Computed values

With r2SCANh, we obtain for LaTiTaO₆ (space group P312) a calculated band gap of 4.89 eV.